Calculated properties

RPBE//r2SCAN+rVV10 predicts that the reaction Al* + F* + CF3COOH(g) → Al(CF3COO)* + HF(g) at a top Al atom (originally bonded to 5 F) on fivefold-coordinated site on the α-AlF3 (01-12) surface (1.92 nm² cell) (remark: not checked against measurements) has a ΔE_uptake of the ligand of -0.36 eV. HSE06-D3(BJ)//r2SCAN+rVV10 predicts that the reaction Ga(acac)* + F* + Sn(acac)2(g) → Ga(acac)2* + SnF(acac)(g) at a top Ga atom (originally bonded to 6 F) on six-coordinated surface site of GaF3(01-12) (2.01 nm² cell) (remark: not checked against measurements; a state may be metastable) has a ΔE_uptake of the ligand of -0.47 eV. rev-vdW-DF2//r2SCAN+rVV10 predicts that the reaction Al(NMe2)2* + F* + HNMe2(g) → Al(NMe2)3* + HF(g) at a top Al atom (originally bonded to 3 F and 3 O) on fluorinated α-Al2O3(0001), θ(F) = 10.2 nm⁻² (in a rebuilt form of the surface, 1.37 nm² cell) (remark: not checked against measurements; a state may be metastable; the surface has many rebuilt forms, and lower ones may exist) has a ΔE_uptake of the ligand of 1.59 eV. HSE06-D3(BJ)//r2SCAN+rVV10 gives the reaction Zr(HCOO)2* + F* + HCOOH(g) → Zr(HCOO)3* + HF(g) at a top Zr atom (originally bonded to 6 F) on (-111) crystal plane of beta-phase ZrF4, as a surface (1.80 nm² cell) (remark: not checked against measurements) a ΔE_uptake of the ligand of -0.22 eV. r2SCAN+rVV10 gives the reaction Hf(OCH3)* + F* + CH3OH(g) → Hf(OCH3)2* + HF(g) at the added Hf atom (originally bonded to 6 F) on HfF4(100) with one added HfF4 unit (1.52 nm² cell) (remark: not checked against measurements) a ΔE_uptake of the ligand of 0.06 eV. ωB97M-V//r2SCAN+rVV10 gives the reaction Ga(CF3COO)2* + F* + CF3COOH(g) → Ga(CF3COO)3* + HF(g) at a top Ga atom (originally bonded to 3 F and 2 O) on fluorinated β-Ga2O3 (010) surface with an F coverage of 11.6 nm⁻² (1.37 nm² cell) (remark: not checked against measurements; a state may be metastable; the surface is metastable, as it has a lower form) a ΔE_uptake of the ligand of 0.23 eV. rev-vdW-DF2//r2SCAN+rVV10 predicts that the reaction HfBr3* + F* + SiBr4(g) → HfBr4* + SiFBr3(g) at a top Hf atom (originally bonded to 6 F; already out on the surface, 6.3 Å from its lattice site) on fluorinated monoclinic HfO2(-111), with 18.3 F per nm² (in a rebuilt form of the surface, 1.31 nm² cell) (remark: not checked against measurements; a state may be metastable; the surface has many rebuilt forms, and lower ones may exist; the surface is metastable, as it has a lower form) has a ΔE_uptake of the ligand of 0.04 eV. r2SCAN+rVV10 predicts that the reaction Ga(CF3COO)* + Cl* + CF3COOH(g) → Ga(CF3COO)2* + HCl(g) at a top Ga atom (originally bonded to 3 N and 2 Cl) on GaN(0001) with 0.75 ML Cl (relative to top-layer Ga) (1.05 nm² cell) (remark: not checked against measurements; a state may be metastable; the polar slab has an unscreened field) has a ΔE_uptake of the ligand of 3.34 eV.